Computed values

When In3As2Sb [Cm] is calculated with PET-OMAD-S (machine-learned potential), the G_VRH is 22.73 GPa and the Young's modulus E in the Hill approximation is 58.94 GPa.
We ran MACE-MPA-0+D3(BJ) (machine-learned potential) on Al6P3As2Sb [Cm] and found that its G_VRH is 38.75 GPa, its Young's modulus E in the Hill approximation is 101.8 GPa, its Voigt-Reuss-Hill Poisson ratio ν_VRH is 0.314, its Vickers hardness predicted by an empirical model is 5.851 GPa, its longitudinal sound speed in the polycrystalline material is 6.583 km/s and its transverse sound velocity v_t of the polycrystalline aggregate is 3.431 km/s.
When CdHgS2 [P-4m2] is calculated with PET-OMat-S (machine-learned potential), the G_VRH is 17.11 GPa, the Young's modulus E in the Hill approximation is 46.16 GPa, the C11 is 79.92 GPa, the C12 is 28.48 GPa, the C13 is 44.59 GPa and the C33 is 63.36 GPa.
When TaWCrC [P-6m2] is calculated with MACE-MPA-0 (machine-learned potential), the G_VRH is 81.01 GPa, the Young's modulus E in the Hill approximation is 215.5 GPa, the highest zone-center phonon frequency of the computed cell is 546.6 cm⁻¹, the energy measured from that of the P-3m1 ordering with an unlike-pair fraction of 0% is 3.642 meV/atom, the Voigt-Reuss-Hill Poisson ratio ν_VRH is 0.330 and the longitudinal sound speed in the polycrystalline material is 4.899 km/s.